DFT results

According to DFT-HSE06, Ga at the Si position paired with vanadium at the Si position in 4H-SiC (minimum-energy configuration at every charge state) (remark: not checked against measurements) has a relaxation volume at charge -1, Fermi level at the top of the valence band of 8.3 Å^3, a relaxation volume of the defect with charge -1, electron chemical potential at the CBM of 7.9 Å^3, a formation energy shift per percent of tensile biaxial (001) strain, q = -1, at E_F = E_V of -223 meV/%, a minimum ∂E_form/∂ε over orientations, uniaxial tension along [100] with lateral relaxation, charge state -1, Fermi level at E_v of -93 meV/% and an upper limit over orientations of the formation energy vs. tensile strain slope, uniaxial stress along [100], charge -1, Fermi energy at the valence band edge of -79 meV/%. At the DFT-r2SCAN level, Cl(i) in tetragonal WSi2 in I4/mmm (lowest-energy site, Cl coordinated by 2 W and 6 Si) (remark: rough, from a coarse k-mesh) shows a trace of the relaxation volume tensor of 25.2 Å^3.